Crystal; Space group; Functional; Result
Rh3YGe2; P63/mmc, No. 194; r2SCAN; "unscreened free-carrier plasma energy ħω_p 5.05 eV; smallest eigenvalue of the unscreened plasma frequency tensor 3.81 eV; ħω of the lowest plasmon 18.90 eV; solar energy absorption of an opaque layer 45 %; VLT (10 nm film) 28 %; width of the photon-energy range with hyperbolic dispersion 0.00 eV"
Mg3Ir2Al; Fd-3m; r2SCAN; "unscreened free-carrier plasma energy ħω_p 3.22 eV; ħω of the lowest plasmon 19.15 eV; solar energy absorption of an opaque layer 44 %; VLT (10 nm film) 24 %; mean imaginary part of the interband dielectric function from 800 to 2500 nm 32"